DFT results

rev-vdW-DF2//r2SCAN+rVV10 run on clean InAs(001) with the β2(2×4) reconstruction, reaction Al(CH3)3(g) → Al(CH3)2* + CH3* (dissociative adsorption; Al(CH3)2 goes to the As atom and CH3 to the In atom) at a threefold atom at the trench's edge and the dimer atom that it bears (bare In and bare As), 2.96 nm² cell (remark: r2SCAN+rVV10 missed its lab check on barriers) finished: activation barrier relative to the adsorbed state = 0.11 eV, transition state energy with respect to the isolated reactants = -0.60 eV, energy barrier of the reverse step = 0.05 eV
RPBE//r2SCAN+rVV10 run on (0001) surface of InN, hydrogen-terminated away from the reaction site, reaction H2O(g) + C2H5* → OH* + C2H6(g) (exchange with a surface group; the molecule's H atom bonds to the surface group's C atom, and the rest of the molecule stays on the surface) at a surface In atom, H on three top atoms in four, a neighbouring In bears H, 1.30 nm² cell (remark: not checked against measurements) finished: activation barrier relative to the adsorbed state = 0.82 eV, transition state energy with respect to the isolated reactants = 0.27 eV, reverse activation energy from the adsorbed products = 1.06 eV